{"compound": "α-Al2O3", "space_group": "R-3c", "system": "defect pair of an yttrium-on-aluminum substitution and a gallium-on-aluminum substitution, q = +1, S = 1/2, approximately C1 symmetry", "method": "PBEsol on HSE06 geometries", "integrated spin density summed over all Al sites [electrons]": -0.01, "integrated spin density summed over all Ga sites [electrons]": 0.00, "integrated spin density summed over all O sites [electrons]": 1.00, "integrated spin density summed over all Y sites [electrons]": 0.01}
{"compound": "wurtzite AlN", "space_group": "P63mc", "system": "C on N's site next to Ti on Al's site, charge +1, spin 1/2, about C3v symmetry", "method": "HSE06 hybrid DFT", "integrated spin density summed over all Al sites [electrons]": 0.03, "integrated spin density summed over all C sites [electrons]": 0.61, "integrated spin density summed over all N sites [electrons]": 0.15, "integrated spin density summed over all Ti sites [electrons]": 0.21}
{"compound": "monoclinic HfO2", "space_group": "P21/c", "system": "Al on Hf's site next to In on Hf's site, charge -1, spin 1/2, about C1 symmetry", "method": "PBEsol on HSE06 geometries", "remark": "this charge is never the stable one", "integrated spin density summed over all Al sites [electrons]": 0.00, "integrated spin density summed over all Hf sites [electrons]": -0.01, "integrated spin density summed over all In sites [electrons]": 0.01, "integrated spin density summed over all O sites [electrons]": 1.01}
{"compound": "HfO4Zr", "space_group": "Pc", "system": "defect pair of a nitrogen-on-oxygen substitution and an aluminum-on-hafnium substitution, ferroelectric orthorhombic phase with alternating (001) planes of Hf and Zr, q = +1, S = 1/2, at the O site neighboring 2 Hf and 1 Zr at 2.11 Å on average, near-C1 symmetry", "method": "PBEsol on HSE06 geometries", "integrated spin density summed over all Al sites [electrons]": 0.00, "integrated spin density summed over all Hf sites [electrons]": 0.01, "integrated spin density summed over all N sites [electrons]": 0.75, "integrated spin density summed over all O sites [electrons]": 0.24, "integrated spin density summed over all Zr sites [electrons]": 0.01}
{"compound": "antiferrodistortive O3SrTi", "system": "defect pair of an oxygen monovacancy and an aluminum-on-titanium substitution, charge: +2 e, spin: 1/2, site: O (coordination 4 Sr + 2 Ti, d_avg = 2.49 Å), approx. symmetry: C1", "method": "DD-PBE0 on HSE06 geometries", "remark": "some of the distortion may be the host's own", "integrated spin density summed over all Al sites [electrons]": -0.01, "integrated spin density summed over all O sites [electrons]": 1.04, "integrated spin density summed over all Sr sites [electrons]": -0.01, "integrated spin density summed over all Ti sites [electrons]": -0.02}
{"compound": "diamond-cubic Ge", "system": "defect pair of substitutional nitrogen and substitutional aluminum, experimental lattice parameters, q = -1, S = 1/2, approximately Cs symmetry", "method": "DD-PBE0 on HSE06 geometries", "remark": "this charge is never the stable one", "integrated spin density summed over all Al sites [electrons]": 0.01, "integrated spin density summed over all Ge sites [electrons]": 0.86, "integrated spin density summed over all N sites [electrons]": 0.13}
{"compound": "sinoite (N2OSi2)", "system": "defect pair of antisite oxygen on the nitrogen sublattice and an aluminum-on-silicon substitution, q = +1, S = 1/2, approximately C1 symmetry", "method": "PBEsol on HSE06 geometries", "integrated spin density summed over all Al sites [electrons]": 0.00, "integrated spin density summed over all N sites [electrons]": 0.87, "integrated spin density summed over all O sites [electrons]": 0.14, "integrated spin density summed over all Si sites [electrons]": 0.00}
{"compound": "diamond (C)", "system": "defect pair of a monovacancy and substitutional aluminum, q = -1, S = 1, approximate D3d symmetry", "method": "HSE06 hybrid DFT", "integrated spin density summed over all Al sites [electrons]": 0.04, "integrated spin density summed over all C sites [electrons]": 1.96}
{"compound": "alpha-quartz GeO2", "system": "defect pair of a phosphorus-on-germanium substitution and an aluminum-on-germanium substitution, q = +1, S = 1/2, approximately C1 symmetry", "method": "r²SCAN on HSE06 geometries", "remark": "HSE06, which gave the structure, may spread the hole too far", "integrated spin density summed over all Al sites [electrons]": -0.01, "integrated spin density summed over all Ge sites [electrons]": -0.02, "integrated spin density summed over all O sites [electrons]": 1.03, "integrated spin density summed over all P sites [electrons]": 0.00}